DFT results

At the PBEsol level, ordered GaSb0.5As0.5 (R3m) (periodic 2/2 multilayer) shows a mean lattice thermal conductivity at 300 K of 16.74 W/(m K), a lattice thermal conductivity across the c axis at 300 K of 18.26 W/(m K), a lattice thermal conductivity along the c axis at 300 K of 13.70 W/(m K) and a mean lattice thermal conductivity at 300 K with a single isotope of each element of 17.04 W/(m K).

At the PET-OMAD-S (machine-learned potential) level, Ca2 Sn1 Te3 (Immm) (remark: doubtful) shows a mean lattice thermal conductivity at 300 K of 3.920 W/(m K) and a mean lattice thermal conductivity at 300 K with a single isotope of each element of 4.005 W/(m K).